Calculated properties

| Crystal | Space group | Theory | Position of the strongest infrared absorption band [cm⁻¹] | Infrared intensity I_IR of the strongest IR-active phonon [km/mol] | sum of IR intensities [km/mol] | Highest longitudinal-optic (LO) polar mode frequency [cm⁻¹] |
|---|---|---|---|---|---|---|
| ZnInCrS4 | Imma | r²SCAN and PBEsol+U | 296 | 632 | 2342 | 378 |
| Cs3Mo2O6F3 | P63/mmc | DFT-r2SCAN | 877 | 2945 | 4663 | 946 |
| CoKO2 | P4/nmm, No. 129 | r²SCAN+U and HSE06 | 414 | 1037 | 1767 | 792 |
| PtCa4O6 | R-3c, No. 167 | DFT-r2SCAN | 406 | 1314 | 7079 | 647 |
| NiS3O9 | Cc, No. 9 | r²SCAN+U and HSE06 | 1215 | 1050 | 7447 | 1380 |
| Rb2MnP2S6 | P21/c | r²SCAN+rVV10 and HSE06 | 607 | 634 | 2761 | 643 |
| Nb7TaLi8O24 | R3, No. 146 | DFT-r2SCAN | 580 | 16009 | 61255 | 893 |
| C3H5N5O3Zn | Cc, No. 9 | r²SCAN+rVV10 and r²SCAN | 3318 | 908 | 12409 | 3462 |
| PdBa2H4 | Pnma, No. 62 | DFT-r2SCAN | 422 | 1037 | 7766 | 1333 |
| Mg2InNbO6 | R3 | DFT-r2SCAN | 456 | 2082 | 9813 | 771 |
| KGe3TaO9 | P-6c2, No. 188 | DFT-r2SCAN | 782 | 3810 | 11936 | 934 |
| Rh2NiF12 | P-1, No. 2 | r²SCAN+U+rVV10 and HSE06 | 567 | 1093 | 3983 | 726 |
| rubidium bisulfate | P2_1/c, No. 14 | DFT-r2SCAN | 2906 | 2036 | 5674 | 3021 |
| protoenstatite (magnesium metasilicate) | - | DFT-r2SCAN | 951 | 433 | 3406 | 1148 |
| Sr2CuH2Se4O12 | P-1, No. 2 | r²SCAN and HSE06 | 3385 | 3091 | 11883 | 3411 |
| InYBa2Te5 | Cmc2_1, No. 36 | r²SCAN+rVV10 and r²SCAN | 130 | 411 | 1586 | 202 |
| Mn5NiO12 | C2/m, No. 12 | r²SCAN+U+rVV10 and HSE06 | 479 | 5162 | 17933 | 717 |
| AlSr2SbTe5 | Cmc2_1, No. 36 | r²SCAN+rVV10 and r²SCAN | 60 | 349 | 2690 | 354 |
| AgIrS2 | P21/m | DFT-r2SCAN | 167 | 18.6 | 53.6 | 388 |
| aluminum iodate | P6_3, No. 173 | DFT-r2SCAN | 720 | 2216 | 8331 | 843 |
| Cu4O10Se3 | P-1, No. 2 | r²SCAN and HSE06 | 631 | 1213 | 7474 | 836 |
| CrMg2CaN4 | Pmn2_1, No. 31 | DFT-r2SCAN | 754 | 2419 | 8956 | 907 |
| FeCoCaF6 | P4_2nm, No. 102 | r²SCAN+U and HSE06 | 399 | 774 | 2258 | 529 |
| VAgRb2S4 | Fddd, No. 70 | r²SCAN+rVV10 and r²SCAN | 450 | 576 | 1368 | 480 |